Relaxed structures from a DFT study of the reaction SiH2Cl2(g) → SiH2Cl* + Cl* (dissociative adsorption) at two neighbouring rebonded atoms at a step's foot (bare Si and bare Si) on otherwise H-covered Si(001)-2×1 with rebonded SB steps

They can include metastable forms and reference structures, such as a clean host or a free molecule. Learned potentials proposed many of the starting structures, and made any amorphous part.

A slab (Cl2H92Si205), relaxed in r2SCAN+rVV10 with the first 128 atoms held:
299
Lattice="15.3748 0 0 0 30.7495 0 0 0 25" pbc="T T F"
H 1.922 0.789 6
H 5.766 0.789 6
H 9.609 0.789 6
H 13.453 0.789 6
H 1.922 3.055 6
H 5.766 3.055 6
H 9.609 3.055 6
H 13.453 3.055 6
H 1.922 4.633 6
H 5.766 4.633 6
H 9.609 4.633 6
H 13.453 4.633 6
H 1.922 6.899 6
H 5.766 6.899 6
H 9.609 6.899 6
H 13.453 6.899 6
H 1.922 8.476 6
H 5.766 8.476 6
H 9.609 8.476 6
H 13.453 8.476 6
H 1.922 10.742 6
H 5.766 10.742 6
H 9.609 10.742 6
H 13.453 10.742 6
H 1.922 12.32 6
H 5.766 12.32 6
H 9.609 12.32 6
H 13.453 12.32 6
H 1.922 14.586 6
H 5.766 14.586 6
H 9.609 14.586 6
H 13.453 14.586 6
H 1.922 16.164 6
H 5.766 16.164 6
H 9.609 16.164 6
H 13.453 16.164 6
H 1.922 18.43 6
H 5.766 18.43 6
H 9.609 18.43 6
H 13.453 18.43 6
H 1.922 20.007 6
H 5.766 20.007 6
H 9.609 20.007 6
H 13.453 20.007 6
H 1.922 22.273 6
H 5.766 22.273 6
H 9.609 22.273 6
H 13.453 22.273 6
H 1.922 23.851 6
H 5.766 23.851 6
H 9.609 23.851 6
H 13.453 23.851 6
H 1.922 26.117 6
H 5.766 26.117 6
H 9.609 26.117 6
H 13.453 26.117 6
H 1.922 27.695 6
H 5.766 27.695 6
H 9.609 27.695 6
H 13.453 27.695 6
H 1.922 29.961 6
H 5.766 29.961 6
H 9.609 29.961 6
H 13.453 29.961 6
Si 1.922 1.922 6.968
Si 5.766 1.922 6.968
Si 9.609 1.922 6.968
Si 13.453 1.922 6.968
Si 1.922 5.766 6.968
Si 5.766 5.766 6.968
Si 9.609 5.766 6.968
Si 13.453 5.766 6.968
Si 1.922 9.609 6.968
Si 5.766 9.609 6.968
Si 9.609 9.609 6.968
Si 13.453 9.609 6.968
Si 1.922 13.453 6.968
Si 5.766 13.453 6.968
Si 9.609 13.453 6.968
Si 13.453 13.453 6.968
Si 1.922 17.297 6.968
Si 5.766 17.297 6.968
Si 9.609 17.297 6.968
Si 13.453 17.297 6.968
Si 1.922 21.14 6.968
Si 5.766 21.14 6.968
Si 9.609 21.14 6.968
Si 13.453 21.14 6.968
Si 1.922 24.984 6.968
Si 5.766 24.984 6.968
Si 9.609 24.984 6.968
Si 13.453 24.984 6.968
Si 1.922 28.828 6.968
Si 5.766 28.828 6.968
Si 9.609 28.828 6.968
Si 13.453 28.828 6.968
Si 0 1.922 8.327
Si 3.844 1.922 8.327
Si 7.687 1.922 8.327
Si 11.531 1.922 8.327
Si 0 5.766 8.327
Si 3.844 5.766 8.327
Si 7.687 5.766 8.327
Si 11.531 5.766 8.327
Si 0 9.609 8.327
Si 3.844 9.609 8.327
Si 7.687 9.609 8.327
Si 11.531 9.609 8.327
Si 0 13.453 8.327
Si 3.844 13.453 8.327
Si 7.687 13.453 8.327
Si 11.531 13.453 8.327
Si 0 17.297 8.327
Si 3.844 17.297 8.327
Si 7.687 17.297 8.327
Si 11.531 17.297 8.327
Si 0 21.14 8.327
Si 3.844 21.14 8.327
Si 7.687 21.14 8.327
Si 11.531 21.14 8.327
Si 0 24.984 8.327
Si 3.844 24.984 8.327
Si 7.687 24.984 8.327
Si 11.531 24.984 8.327
Si 0 28.828 8.327
Si 3.844 28.828 8.327
Si 7.687 28.828 8.327
Si 11.531 28.828 8.327
Si 0.001 3.844 9.63
Si 3.844 3.844 9.63
Si 7.687 3.844 9.631
Si 11.532 3.844 9.629
Si 3.861 11.527 9.613
Si 7.671 11.525 9.62
Si 11.55 11.526 9.62
Si 15.355 11.527 9.615
Si 3.863 26.91 9.615
Si 7.668 26.91 9.615
Si 11.551 26.91 9.615
Si 15.355 26.91 9.616
Si 3.867 15.381 9.667
Si 7.662 15.381 9.668
Si 11.558 15.381 9.667
Si 15.35 15.381 9.668
Si 3.876 19.218 9.711
Si 7.654 19.219 9.71
Si 11.564 19.219 9.71
Si 15.342 19.218 9.711
Si 3.868 23.056 9.669
Si 7.662 23.057 9.669
Si 11.556 23.057 9.669
Si 15.35 23.056 9.669
Si -0.001 7.717 9.794
Si 3.846 7.717 9.795
Si 7.685 7.717 9.795
Si 11.532 7.717 9.796
Si 3.844 30.718 9.793
Si 7.685 30.718 9.793
Si 11.535 30.718 9.793
Si 15.373 30.719 9.794
Si 1.922 3.843 10.945
Si 5.765 3.844 10.947
Si 9.61 3.84 10.943
Si 13.453 3.843 10.945
Si 1.922 11.496 10.867
Si 9.611 11.495 10.884
Si 9.611 15.388 10.949
Si 1.922 26.939 10.869
Si 9.609 26.939 10.868
Si 5.765 11.579 10.956
Si 13.452 11.579 10.959
Si 1.922 15.38 10.953
Si 1.922 19.218 11.006
Si 9.609 19.221 11.005
Si 1.922 23.056 10.953
Si 9.609 23.057 10.952
Si 5.765 26.856 10.957
Si 13.453 26.857 10.958
Si 5.763 15.432 11.07
Si 13.454 15.428 11.073
Si 5.765 23.009 11.073
Si 13.453 23.009 11.073
Si 1.923 7.758 11.236
Si 5.766 7.775 11.247
Si 9.607 7.755 11.237
Si 13.453 7.776 11.243
Si 5.765 19.219 11.174
Si 13.453 19.219 11.174
Si 1.922 30.678 11.234
Si 5.763 30.654 11.241
Si 9.612 30.674 11.23
Si 13.453 30.658 11.245
Si 1.921 13.392 12.161
Si 9.613 13.404 12.158
Si 1.922 25.043 12.161
Si 9.609 25.043 12.161
Si 5.756 13.474 12.331
Si 13.457 13.47 12.338
Si 1.922 17.269 12.304
Si 9.61 17.273 12.304
Si 1.922 21.167 12.304
Si 9.609 21.169 12.304
Si 5.766 24.966 12.338
Si 13.453 24.966 12.338
Si 1.922 2.008 12.428
Si 5.76 1.996 12.42
Si 9.614 2.001 12.421
Si 13.454 2.002 12.426
Si 1.923 5.677 12.43
Si 5.764 5.683 12.436
Si 9.609 5.672 12.431
Si 13.453 5.683 12.427
Si 1.923 9.849 12.525
Si 9.613 9.834 12.543
Si 1.922 28.587 12.525
Si 9.61 28.586 12.525
Si 5.76 9.874 12.553
Si 13.453 9.873 12.557
Si 5.765 17.274 12.555
Si 13.453 17.273 12.556
Si 5.765 21.165 12.556
Si 13.453 21.165 12.555
Si 5.765 28.556 12.559
Si 13.453 28.557 12.559
Si -0.001 2.637 13.642
Si 3.845 2.635 13.642
Si 7.686 2.613 13.629
Si 11.532 2.633 13.641
Si -0.001 5.048 13.642
Si 3.844 5.046 13.649
Si 7.687 5.016 13.631
Si 11.533 5.045 13.643
Si 0.063 13.131 13.568
Si 3.779 13.131 13.568
Si 11.469 13.147 13.563
Si 7.746 13.161 13.551
Si 0.062 25.303 13.567
Si 3.781 25.303 13.567
Si 7.75 25.304 13.567
Si 11.469 25.303 13.567
Si 0.023 10.631 13.736
Si 3.821 10.631 13.739
Si 11.513 10.644 13.714
Si 7.703 10.673 13.673
Si 0.024 27.801 13.736
Si 3.82 27.801 13.736
Si 7.711 27.802 13.736
Si 11.508 27.802 13.736
Si 0.116 17.18 13.804
Si 3.728 17.18 13.804
Si 7.803 17.186 13.802
Si 11.416 17.184 13.804
Si 0.116 21.256 13.804
Si 3.728 21.256 13.804
Si 7.803 21.258 13.803
Si 11.416 21.258 13.803
H 8.956 7.854 14.814
Si 0.712 15.066 14.901
Si 3.132 15.066 14.9
Si 8.399 15.077 14.903
Si 10.82 15.073 14.903
Si 0.711 23.369 14.9
Si 3.132 23.369 14.9
Si 8.399 23.371 14.901
Si 10.82 23.371 14.901
H -0.001 2.11 15.039
H 3.845 2.104 15.038
H 7.688 2.094 15.029
H 11.53 2.107 15.039
H 7.695 5.49 15.048
H 3.841 5.569 15.047
H 11.529 5.569 15.042
H 15.373 5.573 15.04
Si 0.715 19.218 14.98
Si 3.129 19.218 14.98
Si 8.402 19.222 14.98
Si 10.817 19.221 14.98
H 0.04 10.141 15.146
H 3.804 10.143 15.149
H 0.04 28.293 15.146
H 3.804 28.293 15.146
H 7.727 28.294 15.145
H 11.491 28.294 15.146
Cl 6.345 8.06 16.036
Si 8.386 7.979 16.169
H 0.227 15.067 16.314
H 3.617 15.067 16.313
H 7.908 15.073 16.313
H 11.305 15.073 16.316
H 0.227 23.369 16.314
H 3.616 23.369 16.314
H 7.914 23.37 16.314
H 11.304 23.37 16.314
H 0.221 19.219 16.39
H 3.623 19.219 16.39
H 7.908 19.221 16.39
H 11.31 19.221 16.39
H 8.749 6.854 17.046
Cl 9.1 9.699 17.012

A slab (Cl2H92Si205), relaxed in r2SCAN+rVV10 with the first 128 atoms held:
299
Lattice="15.3748 0 0 0 30.7495 0 0 0 25" pbc="T T F"
H 1.922 0.789 6
H 5.766 0.789 6
H 9.609 0.789 6
H 13.453 0.789 6
H 1.922 3.055 6
H 5.766 3.055 6
H 9.609 3.055 6
H 13.453 3.055 6
H 1.922 4.633 6
H 5.766 4.633 6
H 9.609 4.633 6
H 13.453 4.633 6
H 1.922 6.899 6
H 5.766 6.899 6
H 9.609 6.899 6
H 13.453 6.899 6
H 1.922 8.476 6
H 5.766 8.476 6
H 9.609 8.476 6
H 13.453 8.476 6
H 1.922 10.742 6
H 5.766 10.742 6
H 9.609 10.742 6
H 13.453 10.742 6
H 1.922 12.32 6
H 5.766 12.32 6
H 9.609 12.32 6
H 13.453 12.32 6
H 1.922 14.586 6
H 5.766 14.586 6
H 9.609 14.586 6
H 13.453 14.586 6
H 1.922 16.164 6
H 5.766 16.164 6
H 9.609 16.164 6
H 13.453 16.164 6
H 1.922 18.43 6
H 5.766 18.43 6
H 9.609 18.43 6
H 13.453 18.43 6
H 1.922 20.007 6
H 5.766 20.007 6
H 9.609 20.007 6
H 13.453 20.007 6
H 1.922 22.273 6
H 5.766 22.273 6
H 9.609 22.273 6
H 13.453 22.273 6
H 1.922 23.851 6
H 5.766 23.851 6
H 9.609 23.851 6
H 13.453 23.851 6
H 1.922 26.117 6
H 5.766 26.117 6
H 9.609 26.117 6
H 13.453 26.117 6
H 1.922 27.695 6
H 5.766 27.695 6
H 9.609 27.695 6
H 13.453 27.695 6
H 1.922 29.961 6
H 5.766 29.961 6
H 9.609 29.961 6
H 13.453 29.961 6
Si 1.922 1.922 6.968
Si 5.766 1.922 6.968
Si 9.609 1.922 6.968
Si 13.453 1.922 6.968
Si 1.922 5.766 6.968
Si 5.766 5.766 6.968
Si 9.609 5.766 6.968
Si 13.453 5.766 6.968
Si 1.922 9.609 6.968
Si 5.766 9.609 6.968
Si 9.609 9.609 6.968
Si 13.453 9.609 6.968
Si 1.922 13.453 6.968
Si 5.766 13.453 6.968
Si 9.609 13.453 6.968
Si 13.453 13.453 6.968
Si 1.922 17.297 6.968
Si 5.766 17.297 6.968
Si 9.609 17.297 6.968
Si 13.453 17.297 6.968
Si 1.922 21.14 6.968
Si 5.766 21.14 6.968
Si 9.609 21.14 6.968
Si 13.453 21.14 6.968
Si 1.922 24.984 6.968
Si 5.766 24.984 6.968
Si 9.609 24.984 6.968
Si 13.453 24.984 6.968
Si 1.922 28.828 6.968
Si 5.766 28.828 6.968
Si 9.609 28.828 6.968
Si 13.453 28.828 6.968
Si 0 1.922 8.327
Si 3.844 1.922 8.327
Si 7.687 1.922 8.327
Si 11.531 1.922 8.327
Si 0 5.766 8.327
Si 3.844 5.766 8.327
Si 7.687 5.766 8.327
Si 11.531 5.766 8.327
Si 0 9.609 8.327
Si 3.844 9.609 8.327
Si 7.687 9.609 8.327
Si 11.531 9.609 8.327
Si 0 13.453 8.327
Si 3.844 13.453 8.327
Si 7.687 13.453 8.327
Si 11.531 13.453 8.327
Si 0 17.297 8.327
Si 3.844 17.297 8.327
Si 7.687 17.297 8.327
Si 11.531 17.297 8.327
Si 0 21.14 8.327
Si 3.844 21.14 8.327
Si 7.687 21.14 8.327
Si 11.531 21.14 8.327
Si 0 24.984 8.327
Si 3.844 24.984 8.327
Si 7.687 24.984 8.327
Si 11.531 24.984 8.327
Si 0 28.828 8.327
Si 3.844 28.828 8.327
Si 7.687 28.828 8.327
Si 11.531 28.828 8.327
Si 0 3.844 9.63
Si 3.844 3.844 9.63
Si 7.687 3.843 9.63
Si 11.531 3.843 9.63
Si 3.861 11.527 9.613
Si 7.671 11.525 9.621
Si 11.549 11.525 9.62
Si 15.356 11.527 9.615
Si 3.863 26.911 9.616
Si 7.668 26.911 9.616
Si 11.551 26.911 9.616
Si 15.355 26.911 9.616
Si 3.867 15.381 9.667
Si 7.662 15.381 9.668
Si 11.559 15.381 9.667
Si 15.351 15.381 9.668
Si 3.876 19.218 9.711
Si 7.654 19.218 9.711
Si 11.564 19.218 9.711
Si 15.342 19.218 9.711
Si 3.868 23.057 9.669
Si 7.662 23.057 9.669
Si 11.556 23.057 9.669
Si 15.35 23.056 9.669
Si -0.001 7.717 9.794
Si 3.844 7.717 9.793
Si 7.685 7.718 9.794
Si 11.534 7.717 9.794
Si 3.846 30.719 9.794
Si 7.685 30.719 9.795
Si 11.533 30.719 9.795
Si 15.373 30.719 9.794
Si 1.922 3.843 10.944
Si 5.766 3.843 10.944
Si 9.609 3.842 10.944
Si 13.453 3.843 10.944
Si 1.923 11.497 10.868
Si 9.611 11.491 10.887
Si 9.611 15.387 10.949
Si 1.922 26.94 10.869
Si 9.609 26.94 10.869
Si 5.765 11.578 10.955
Si 13.452 11.58 10.958
Si 1.922 15.38 10.954
Si 1.922 19.218 11.006
Si 9.609 19.219 11.006
Si 1.922 23.056 10.953
Si 9.609 23.056 10.953
Si 5.765 26.857 10.958
Si 13.453 26.857 10.958
Si 5.763 15.432 11.069
Si 13.455 15.43 11.073
Si 5.765 23.009 11.073
Si 13.453 23.009 11.073
Si 1.922 7.757 11.234
Si 5.764 7.773 11.24
Si 9.609 7.752 11.233
Si 13.454 7.774 11.242
Si 5.765 19.219 11.174
Si 13.453 19.218 11.175
Si 1.922 30.679 11.234
Si 5.765 30.659 11.245
Si 9.609 30.679 11.234
Si 13.453 30.659 11.245
Si 1.923 13.393 12.161
Si 9.614 13.402 12.157
Si 1.922 25.043 12.161
Si 9.609 25.043 12.161
Si 5.757 13.473 12.329
Si 13.459 13.473 12.338
Si 1.922 17.269 12.304
Si 9.609 17.271 12.305
Si 1.922 21.168 12.304
Si 9.609 21.169 12.304
Si 5.766 24.967 12.338
Si 13.453 24.966 12.338
Si 1.922 2.01 12.428
Si 5.766 2.003 12.427
Si 9.609 2.009 12.429
Si 13.453 2.003 12.426
Si 1.922 5.677 12.429
Si 5.765 5.683 12.426
Si 9.609 5.674 12.429
Si 13.453 5.683 12.426
Si 1.923 9.849 12.525
Si 9.611 9.825 12.546
Si 1.922 28.588 12.525
Si 9.609 28.588 12.525
Si 5.759 9.869 12.551
Si 13.458 9.871 12.555
Si 5.765 17.274 12.555
Si 13.452 17.272 12.558
Si 5.765 21.165 12.555
Si 13.453 21.165 12.556
Si 5.765 28.558 12.559
Si 13.453 28.557 12.559
Si 7.746 13.152 13.544
Si -0.001 2.638 13.642
Si 3.845 2.638 13.642
Si 7.686 2.638 13.642
Si 11.533 2.638 13.642
Si -0.001 5.049 13.642
Si 3.845 5.049 13.642
Si 7.685 5.049 13.643
Si 11.533 5.049 13.642
Si 0.065 13.131 13.569
Si 3.782 13.131 13.568
Si 11.472 13.15 13.563
Si 0.062 25.303 13.567
Si 3.781 25.303 13.567
Si 7.75 25.304 13.567
Si 11.469 25.304 13.567
Si 0.025 10.632 13.735
Si 3.822 10.631 13.737
Si 7.701 10.654 13.682
Si 11.516 10.651 13.7
Si 0.024 27.802 13.736
Si 3.82 27.802 13.736
Si 7.711 27.802 13.736
Si 11.507 27.802 13.736
Si 0.116 17.18 13.805
Si 3.729 17.181 13.804
Si 7.802 17.183 13.804
Si 11.414 17.182 13.807
Si 0.116 21.256 13.804
Si 3.728 21.256 13.803
Si 7.803 21.258 13.803
Si 11.415 21.257 13.804
Si 0.713 15.066 14.901
Si 3.134 15.067 14.9
Si 8.395 15.068 14.897
Si 10.816 15.071 14.907
Si 0.712 23.37 14.9
Si 3.132 23.37 14.9
Si 8.399 23.371 14.9
Si 10.819 23.37 14.9
H -0.001 2.111 15.039
H 3.844 2.112 15.039
H 7.686 2.111 15.039
H 11.532 2.111 15.039
H -0.001 5.575 15.039
H 3.845 5.576 15.039
H 7.686 5.576 15.04
H 11.532 5.575 15.04
Si 0.715 19.218 14.981
Si 3.129 19.219 14.98
Si 8.401 19.221 14.98
Si 10.816 19.221 14.981
H 0.04 10.141 15.144
H 3.81 10.142 15.147
H 0.04 28.293 15.146
H 3.804 28.293 15.146
H 7.727 28.293 15.146
H 11.491 28.293 15.146
H 0.23 15.067 16.315
H 3.619 15.067 16.314
H 7.897 15.057 16.307
H 11.299 15.068 16.321
H 0.227 23.369 16.314
H 3.616 23.369 16.314
H 7.914 23.37 16.314
H 11.304 23.37 16.314
H 6.546 12.395 16.432
H 0.222 19.219 16.391
H 3.623 19.219 16.39
H 7.907 19.22 16.39
H 11.308 19.221 16.392
Cl 9.354 11.902 16.873
Cl 6.878 9.698 17.377
Si 7.388 11.673 17.403
H 7.232 12.177 18.778

A slab (Cl2H92Si205), relaxed in r2SCAN+rVV10 with the first 128 atoms held:
299
Lattice="15.3748 0 0 0 30.7495 0 0 0 25" pbc="T T F"
H 1.922 0.789 6
H 5.766 0.789 6
H 9.609 0.789 6
H 13.453 0.789 6
H 1.922 3.055 6
H 5.766 3.055 6
H 9.609 3.055 6
H 13.453 3.055 6
H 1.922 4.633 6
H 5.766 4.633 6
H 9.609 4.633 6
H 13.453 4.633 6
H 1.922 6.899 6
H 5.766 6.899 6
H 9.609 6.899 6
H 13.453 6.899 6
H 1.922 8.476 6
H 5.766 8.476 6
H 9.609 8.476 6
H 13.453 8.476 6
H 1.922 10.742 6
H 5.766 10.742 6
H 9.609 10.742 6
H 13.453 10.742 6
H 1.922 12.32 6
H 5.766 12.32 6
H 9.609 12.32 6
H 13.453 12.32 6
H 1.922 14.586 6
H 5.766 14.586 6
H 9.609 14.586 6
H 13.453 14.586 6
H 1.922 16.164 6
H 5.766 16.164 6
H 9.609 16.164 6
H 13.453 16.164 6
H 1.922 18.43 6
H 5.766 18.43 6
H 9.609 18.43 6
H 13.453 18.43 6
H 1.922 20.007 6
H 5.766 20.007 6
H 9.609 20.007 6
H 13.453 20.007 6
H 1.922 22.273 6
H 5.766 22.273 6
H 9.609 22.273 6
H 13.453 22.273 6
H 1.922 23.851 6
H 5.766 23.851 6
H 9.609 23.851 6
H 13.453 23.851 6
H 1.922 26.117 6
H 5.766 26.117 6
H 9.609 26.117 6
H 13.453 26.117 6
H 1.922 27.695 6
H 5.766 27.695 6
H 9.609 27.695 6
H 13.453 27.695 6
H 1.922 29.961 6
H 5.766 29.961 6
H 9.609 29.961 6
H 13.453 29.961 6
Si 1.922 1.922 6.968
Si 5.766 1.922 6.968
Si 9.609 1.922 6.968
Si 13.453 1.922 6.968
Si 1.922 5.766 6.968
Si 5.766 5.766 6.968
Si 9.609 5.766 6.968
Si 13.453 5.766 6.968
Si 1.922 9.609 6.968
Si 5.766 9.609 6.968
Si 9.609 9.609 6.968
Si 13.453 9.609 6.968
Si 1.922 13.453 6.968
Si 5.766 13.453 6.968
Si 9.609 13.453 6.968
Si 13.453 13.453 6.968
Si 1.922 17.297 6.968
Si 5.766 17.297 6.968
Si 9.609 17.297 6.968
Si 13.453 17.297 6.968
Si 1.922 21.14 6.968
Si 5.766 21.14 6.968
Si 9.609 21.14 6.968
Si 13.453 21.14 6.968
Si 1.922 24.984 6.968
Si 5.766 24.984 6.968
Si 9.609 24.984 6.968
Si 13.453 24.984 6.968
Si 1.922 28.828 6.968
Si 5.766 28.828 6.968
Si 9.609 28.828 6.968
Si 13.453 28.828 6.968
Si 0 1.922 8.327
Si 3.844 1.922 8.327
Si 7.687 1.922 8.327
Si 11.531 1.922 8.327
Si 0 5.766 8.327
Si 3.844 5.766 8.327
Si 7.687 5.766 8.327
Si 11.531 5.766 8.327
Si 0 9.609 8.327
Si 3.844 9.609 8.327
Si 7.687 9.609 8.327
Si 11.531 9.609 8.327
Si 0 13.453 8.327
Si 3.844 13.453 8.327
Si 7.687 13.453 8.327
Si 11.531 13.453 8.327
Si 0 17.297 8.327
Si 3.844 17.297 8.327
Si 7.687 17.297 8.327
Si 11.531 17.297 8.327
Si 0 21.14 8.327
Si 3.844 21.14 8.327
Si 7.687 21.14 8.327
Si 11.531 21.14 8.327
Si 0 24.984 8.327
Si 3.844 24.984 8.327
Si 7.687 24.984 8.327
Si 11.531 24.984 8.327
Si 0 28.828 8.327
Si 3.844 28.828 8.327
Si 7.687 28.828 8.327
Si 11.531 28.828 8.327
Si 0 3.844 9.63
Si 3.844 3.844 9.63
Si 7.688 3.844 9.631
Si 11.531 3.844 9.631
Si 3.862 11.527 9.615
Si 7.668 11.526 9.614
Si 11.551 11.526 9.618
Si 15.356 11.526 9.615
Si 3.863 26.911 9.616
Si 7.668 26.911 9.615
Si 11.551 26.911 9.616
Si 15.355 26.911 9.615
Si 3.868 15.381 9.669
Si 7.66 15.381 9.667
Si 11.556 15.381 9.669
Si 15.352 15.381 9.667
Si 3.877 19.218 9.711
Si 7.654 19.219 9.711
Si 11.564 19.219 9.711
Si 15.342 19.219 9.711
Si 3.869 23.057 9.669
Si 7.662 23.057 9.669
Si 11.556 23.057 9.669
Si 15.35 23.057 9.669
Si 3.844 7.717 9.793
Si 7.688 7.718 9.796
Si 11.534 7.717 9.795
Si 15.371 7.718 9.797
Si -0.001 30.718 9.793
Si 3.846 30.719 9.795
Si 7.684 30.718 9.793
Si 11.533 30.719 9.794
Si 1.922 3.844 10.944
Si 5.766 3.844 10.945
Si 9.609 3.845 10.947
Si 13.454 3.844 10.945
Si 1.922 11.497 10.87
Si 9.607 11.498 10.872
Si 9.607 15.387 10.949
Si 1.922 26.94 10.869
Si 9.609 26.94 10.869
Si 5.767 11.584 10.955
Si 13.455 11.58 10.958
Si 1.922 15.381 10.954
Si 1.922 19.219 11.006
Si 9.609 19.22 11.006
Si 1.922 23.056 10.953
Si 9.609 23.057 10.953
Si 5.766 26.857 10.958
Si 13.453 26.857 10.957
Si 5.765 15.43 11.074
Si 13.456 15.433 11.069
Si 5.765 23.01 11.073
Si 13.453 23.009 11.073
Si 9.613 7.749 11.238
Si 1.921 7.756 11.235
Si 5.764 7.77 11.241
Si 5.765 19.22 11.174
Si 13.453 19.22 11.174
Si 1.922 30.68 11.234
Si 5.766 30.66 11.245
Si 9.607 30.677 11.231
Si 13.455 30.657 11.242
Si 13.45 7.773 11.25
Si 1.922 13.394 12.162
Si 9.6 13.4 12.157
Si 1.922 25.043 12.161
Si 9.609 25.044 12.161
Si 5.764 13.473 12.34
Si 13.462 13.475 12.33
Si 1.922 17.27 12.304
Si 9.609 17.272 12.304
Si 1.922 21.168 12.304
Si 9.609 21.169 12.304
Si 5.766 24.967 12.338
Si 13.453 24.967 12.338
Si 1.922 2.01 12.429
Si 5.766 2.004 12.427
Si 9.606 2.005 12.424
Si 13.456 1.998 12.421
Si 1.921 5.676 12.43
Si 5.767 5.682 12.43
Si 9.613 5.673 12.441
Si 13.45 5.679 12.434
Si 1.921 9.848 12.525
Si 9.612 9.843 12.526
Si 5.752 9.874 12.546
Si 1.922 28.588 12.525
Si 9.609 28.588 12.524
Si 13.452 9.879 12.561
Si 5.765 17.274 12.557
Si 13.454 17.274 12.555
Si 5.765 21.166 12.556
Si 13.453 21.166 12.556
Si 5.766 28.558 12.559
Si 13.453 28.557 12.558
Si 11.471 13.158 13.547
Si 3.845 2.638 13.642
Si 7.687 2.638 13.643
Si 11.533 2.621 13.633
Si 15.373 2.636 13.641
Si -0.001 5.048 13.645
Si 3.845 5.049 13.643
Si 11.535 5.027 13.649
Si 0.063 13.133 13.571
Si 3.78 13.134 13.57
Si 7.747 13.145 13.571
Si 0.063 25.304 13.567
Si 3.781 25.304 13.567
Si 7.75 25.304 13.567
Si 11.469 25.304 13.567
Si 7.686 5.05 13.65
Si 0.024 10.634 13.74
Si 3.818 10.635 13.74
Si 7.701 10.636 13.711
Si 11.505 10.661 13.731
Si 0.024 27.802 13.736
Si 3.82 27.802 13.736
Si 7.711 27.803 13.736
Si 11.507 27.803 13.735
Si 0.116 17.182 13.804
Si 3.728 17.181 13.805
Si 7.803 17.184 13.805
Si 11.416 17.186 13.803
Si 0.116 21.257 13.804
Si 3.728 21.257 13.804
Si 7.803 21.258 13.804
Si 11.416 21.259 13.803
Si 0.712 15.069 14.902
Si 3.132 15.068 14.902
Si 8.402 15.074 14.906
Si 10.822 15.075 14.899
Si 0.712 23.37 14.901
Si 3.132 23.37 14.9
Si 8.399 23.371 14.901
Si 10.819 23.372 14.9
H -0.001 2.107 15.038
H 3.844 2.111 15.039
H 7.688 2.106 15.038
H 11.533 2.092 15.029
H 0.001 5.572 15.043
H 3.844 5.575 15.041
H 7.684 5.574 15.047
Si 0.715 19.22 14.981
Si 3.129 19.219 14.981
Si 8.402 19.222 14.981
Si 10.817 19.222 14.98
H 11.539 5.508 15.058
H 0.05 10.14 15.148
H 3.809 10.139 15.146
H 0.039 28.293 15.146
H 3.804 28.293 15.146
H 7.727 28.294 15.146
H 11.492 28.294 15.145
Cl 7.694 9.918 15.669
Si 11.558 10.139 15.999
Cl 11.266 8.116 16.298
H 0.226 15.069 16.315
H 3.617 15.068 16.315
H 7.917 15.071 16.318
H 11.312 15.066 16.31
H 0.227 23.369 16.313
H 3.617 23.369 16.313
H 7.914 23.37 16.313
H 11.305 23.37 16.313
H 0.221 19.219 16.39
H 3.623 19.219 16.391
H 7.909 19.221 16.391
H 11.312 19.22 16.39
H 12.892 10.486 16.553
H 10.523 10.879 16.758
